At the TASK level, a (001)-oriented surface of Na3NbSe4 in I-43m, No. 217 (18.4 Å film) shows an electron affinity χ of 3.97 eV.
At the rev-vdW-DF2 level, a neutral missing Al atom (next to 1 Al, 2 As and 4 Sb) in ordered AlAs0.5Sb0.5 in Cm, No. 8 (32-atom cell, from the pure elements) (remark: doubtful: it includes the strain energy of another functional's geometry) shows an E_form of 0.62 eV.
At the rSCAN level, a neutral Si vacancy in Ni4GeSi in P4mm (24-atom cell, from the pure elements) (remark: doubtful: it includes the strain energy of another functional's geometry) shows an E_form of 3.18 eV.
At the HSE level, CuZnGaS3 in Cm, No. 8 shows a theoretical band gap of 1.77 eV.